Simulation summary

HSE06 hybrid DFT gives AlInCu2Se4 (Ama2) (remark: doubtful: it includes the strain energy of another functional's geometry) an energy difference ΔE with respect to the I-42m ordered configuration of 35.42 meV per atom. SCAN+rVV10 gives Hg2SeTe (I212121) (remark: doubtful: it includes the strain energy of another functional's geometry) an energy difference ΔE with respect to the I-42m ordered configuration of -0.558 meV per atom. r2SCAN+rVV10 predicts that CrZn2S4 (Aem2) (remark: doubtful: it includes the strain energy of another functional's geometry) has an energy difference ΔE with respect to the I-42m ordered configuration of 118.6 meV per atom. HSE06 hybrid DFT gives In2CuAgS4 (P1) (remark: doubtful: it includes the strain energy of another functional's geometry) an energy difference ΔE with respect to the I-42m ordered configuration of 37.82 meV per atom.